1. the product complex of the gas-phase ligand exchange Cu(iPr-amd) + TiCl4 → CuCl + Ti(iPr-amd)Cl3, singlet; iPr-amd: N,N'-diisopropylacetamidinate: ωB97X-D3(BJ) Cu-N distance (bond that the reaction breaks) 3.00 Å, Cu-N Mayer bond order (bond that the reaction breaks) 0.00, Ti-Cl distance (bond that the reaction breaks) 4.06 Å, Ti-Cl Mayer bond order (bond that the reaction breaks) 0.03, Cu-Cl distance (bond that the reaction forms) 2.11 Å, Cu-Cl Mayer bond order (bond that the reaction forms) 0.86